* ordered Hf₀.₅Ti₀.₅Nb₃ [Cmmm, #65]: DFT-PBEsol volume 17.8 Å³ per atom